First-principles data

- T-phase (P42/nmc) HfO2 (112) film with 16 layers of metal ions and vacuum on both sides, indexing cell: 3.6 × 3.6 × 5.2 Å, adsorbates: none, symmetry: constrained: PBEsol on r2SCAN+rVV10 geometries (remark: not checked against measurements; keeps its phase only while its symmetry is held) surface energy (mean of both faces) 1.71 J/m², energy relative to the bulk monoclinic (P21/c) phase 377.1 meV per cation, magnitude of the difference between its faces' vacuum levels 0.00 eV
- polar o-phase (Pca21) Hf0.5Zr0.5O2 (101) film with 8 layers of metal ions and vacuum on both sides, polar axis c, Hf and Zr in alternate planes, with 1 × (O replaced by N on the positive face and O replaced by F on the negative face) per 37 Å² cell: one-shot HSE06 on r2SCAN+rVV10 orbitals and geometries (remark: not checked against measurements) surface energy (mean of both faces, relative to the crystal and free HF and NH3 and H2O at 0 K) 1.72 J/m², energy relative to the bulk monoclinic (P21/c) phase and free HF and NH3 and H2O at 0 K 560.5 meV per cation, energy of the crystal that it was cut from relative to the bulk monoclinic (P21/c) phase 66.1 meV per cation, energy change from the bare film (per pair of charges put on the faces, taking up HF and NH3 and giving off H2O, negative if favorable) -0.374 eV, change in ionisation energy from the bare film (from the bulk band edge, mean of both faces) 0.46 eV
- trimolybdenum silicide (Mo3Si) (#223), (110)-oriented surface, outer planes as cut: Mo2/Si2/Mo2/Mo2 at depths of 0.0/0.9/1.7/2.6 Å: RPBE//rev-vdW-DF2 (remark: not checked against measurements) surface energy (at mid-range chemical potentials) 2.51 J/m²
- free-standing (01-12)-cut membrane of corundum-structured Al2O3 (R-3c) comprising 8 cationic layers, indices in the a, b, c = 4.8, 4.8, 13.0 Å setting, adsorbate-free: one-shot HSE06 on r2SCAN+rVV10 orbitals and geometries (remark: not checked against measurements) surface energy (mean of both faces) 1.80 J/m², energy relative to the bulk α (corundum, R-3c) phase 341.7 meV per cation